Within HSE06, a carbon-for-aluminum substitution next to hydrogen in an interstitial position in α-aluminium oxide (space group R3̄c) (charge -1, spin 1/2, about C1 symmetry, nucleus: Al with 6 O at 1.84 to 2.13 Å, 3.08 Å from the atom with the most spin) (remark: this charge is never the stable one; the isotropic part lacks core polarization) is found to have an a_iso(²⁷Al) of 11.7 MHz and a ²⁷Al anisotropic hyperfine constant b (A∥ = a + 2b) of 1.41 MHz.
the reaction Co(acac)2* → Co(acac)* + acac* on Al/Co-terminated CoAl(110) precovered with 5.0 CH3 per nm² (1.6 nm² cell, acac: acetylacetonate) was studied in optB88-vdW//rev-vdW-DF2 (remark: the same calculation in rev-vdW-DF2 missed its lab check on clean surfaces' barriers; the layer rearranges into a higher form than its reference, and a lower one may exist; the clean surface's value is doubtful; getting through the layer probably has a higher barrier; only an estimate, as no saddle converged; it binds differently on the clean surface), where its coverage-induced shift of the transition-state energy from its clean-surface value, both relative to the gas phase equals -0.01 eV.
Within optB88-vdW//rev-vdW-DF2, O atom transfer from adsorbed HCHO to the Si-terminated TaSi₂(101̄2) surface, leaving CH₂* (remark: the same calculation in rev-vdW-DF2 missed its lab check; the surface itself rearranges) is found to have an activation barrier relative to the adsorbed reactant of 0.79 eV and a transition-state energy relative to the gas-phase reactant of -1.25 eV.
Within r2SCAN+rVV10//rev-vdW-DF2, the reaction MoCp2* → Mo(Cp)* + (Cp)* on Mo(321) (remark: this method puts whole depositions too far uphill) is found to have a reaction energy with each species adsorbed separately of -0.46 eV.
Within r2SCAN+rVV10//rev-vdW-DF2, SiH₃OCH(CH₃)₂ on Si-terminated C54-TiSi₂(111) (remark: the same calculation in rev-vdW-DF2 missed its lab check on binding energies) is found to have a harmonic-oscillator adsorption free energy at 10 Pa, 200 °C of 0.58 eV, a harmonic-oscillator adsorption free energy at 10 Pa, 300 °C of 0.85 eV and a harmonic-oscillator adsorption free energy at 10 Pa, 400 °C of 1.12 eV.
Niobium at a substitutional site in Si (elemental silicon) (defect conc. 1E20/cm3, q = -1, 2 unpaired e⁻, excl. free-carrier scattering) was studied in PBEsol (partly with r2SCAN force constants) + T-matrix and Boltzmann transport (remark: the same calculation in r2SCAN missed its lab check on dopants that give free carriers; leaves out scattering by the defect's spin or reorientation; from a small supercell, whose images affect the defect strongly), where its κ_lat at room temperature with the defects modeled as pure mass disorder equals 75.1 W m⁻¹ K⁻¹ and its lattice thermal conductivity at room temperature with defect scattering from force-constant changes only equals 70.6 W m⁻¹ K⁻¹.
Within r2SCAN+rVV10//rev-vdW-DF2, Al(CH₃CH(CH₃)O)I2 on the Al-terminated γ-TiAl(110) surface (remark: the same calculation in rev-vdW-DF2 missed its lab check on binding energies; some starts fell apart, so it may be short-lived; the slab's lower magnetic state isn't used) is found to have a harmonic-oscillator adsorption free energy at 10 Pa, 200 °C of -1.51 eV, a harmonic-oscillator adsorption free energy at 10 Pa, 300 °C of -1.21 eV and a harmonic-oscillator adsorption free energy at 10 Pa, 400 °C of -0.91 eV.
Within r2SCAN, an O atom (bonded to 2 Ga and 1 Zn; 2.91 Å from the defect) at an O vacancy holding one H (charge -1; as H on metal; the missing O was bonded to 1 Ga and 3 Zn; nearest metals Zn at 1.7 Å, Zn at 1.8 Å, Zn at 2.3 Å, Ga at 2.8 Å and In at 3.5 Å) in amorphous oxide with a metal composition of In:Ga:Zn = 1:2:1 (remark: such values missed their lab check; a learned potential made the glass; metals trap two of the electrons, and in HSE06 such forms are almost never as stable as charge +1) is found to have a ¹⁷O quadrupole coupling C_Q (eQV_zz/h) of 5.18 MHz and an electric field gradient asymmetry parameter of 0.51.